{"formula": "PtPdIn", "sg": "C2/m, monoclinic", "case": "(0 1 0) face, 8.2 Å thick film", "xc": "BLYP", "remark": "doubtful: it includes the strain energy of another functional's geometry", "surface energy [J/m2]": 0.77}
{"formula": "V4MoPt5", "sg": "P4/mmm", "case": "(110) surface, 3.8 Å film", "xc": "MACE-MPA-0 (machine-learned potential)", "surface energy [J/m2]": 2.34}
{"formula": "Ti3Ni2", "sg": "P4/mmm, tetragonal", "case": "(1 1 0) face, 8.4 Å thick film", "xc": "PET-OMat-S (machine-learned potential)", "surface energy [J/m2]": 1.57}
{"formula": "eta-AuSn4", "sg": "Ccce", "case": "(100) surface, 9.8 Å film", "xc": "DFT-HSE06", "remark": "doubtful: it includes the strain energy of another functional's geometry", "surface energy [J/m2]": 0.56}
{"formula": "Y2Cu2GeSn", "sg": "P3m1, trigonal", "case": "(11-20) face, 4.4 Å thick film", "xc": "DFT-PBEsol", "surface energy [J/m2]": 1.41}
{"formula": "Hf2TaNbGe2", "sg": "Immm, orthorhombic", "case": "(0 0 1) face, 7.3 Å thick film", "xc": "rev-vdW-DF2", "remark": "doubtful: it includes the strain energy of another functional's geometry", "surface energy [J/m2]": 1.94}
{"formula": "HfB12", "sg": "Fm-3m, cubic", "case": "(0 0 1) face, 7.3 Å thick film", "xc": "DFT-HSE06", "remark": "doubtful: it includes the strain energy of another functional's geometry", "surface energy [J/m2]": 4.23}
{"formula": "RhCu3Al6", "sg": "P3m1, trigonal", "case": "(11-20) face, 8.3 Å thick film", "xc": "DFT-HSE06", "remark": "doubtful: it includes the strain energy of another functional's geometry", "surface energy [J/m2]": 1.37}